First-principles data

compound, symmetry, theory, result
Cs2LuP2S7, C2, r²SCAN+rVV10, principal component of the electric field gradient at the lutetium site -12.8 ×10²¹ V/m²; asymmetry parameter η of the Lu EFG tensor 0.48; magnitude of the Lu quadrupole coupling constant 1076 MHz; highest zero-field quadrupole resonance frequency of the Lu nuclei 225 MHz
lanthanum monotelluride, P6_3/mmc, r²SCAN+rVV10, average QTAIM atomic volume of La 25.4 Å^3; average QTAIM atomic volume of Te 43.6 Å^3
Ca3Cu2Sn2P4, P-3m1, r²SCAN+rVV10, ħω_p 0.59 eV; √⟨v_F²⟩ 2.56 ×10⁵ m/s; product of resistivity and mean free path 385 ×10⁻¹⁶ Ω m²; lowest free-carrier plasma energy 0.39 eV; largest principal plasma frequency 0.67 eV; ρλ along the most favorable axis 310 ×10⁻¹⁶ Ω m²
LaAg2GaSn, P4/nmm, r2SCAN, Sn-5p N(EF) per eV per Sn atom 0.39
Li2SrSiSe4, I-42m, r2SCAN, magnitude of the Sr quadrupole coupling constant 8.43 MHz; highest zero-field quadrupole resonance frequency of the Sr nuclei 1.40 MHz; principal component of the electric field gradient at the silicon site 0.29 ×10²¹ V/m²; asymmetry parameter η of the Si EFG tensor 0.00; principal component of the electric field gradient at the selenium site 26.4 ×10²¹ V/m²; asymmetry parameter η of the Se EFG tensor 0.14
Ir3Ge, I4/mcm, r2SCAN, stiffness coefficient c11 464 GPa; stiffness coefficient c12 210 GPa; stiffness coefficient c13 222 GPa; stiffness coefficient c33 493 GPa; stiffness coefficient c44 105 GPa; stiffness coefficient c66 132 GPa
RbHgF2, Pm, r²SCAN shifted to the HSE06 gap, "absorption threshold for vertical transitions at α = 1 μm⁻¹ 4.12 eV; calculated E_onset − Eg 1.02 eV; absorption threshold for vertical transitions at α = 10 μm⁻¹ 4.28 eV; linear absorption coefficient (direct transitions, 589 nm) 0.00 per μm; maximum theoretical PV efficiency for a 0.5-micrometer-thick absorber (direct absorption only) 0.0 %"
CuPtO4, P2_1/c, r²SCAN+U, ħω_p 1.58 eV; √⟨v_F²⟩ 2.29 ×10⁵ m/s; product of resistivity and mean free path 46.6 ×10⁻¹⁶ Ω m²; lowest free-carrier plasma energy 1.46 eV; largest principal plasma frequency 1.65 eV; ρλ along the most favorable axis 43.6 ×10⁻¹⁶ Ω m²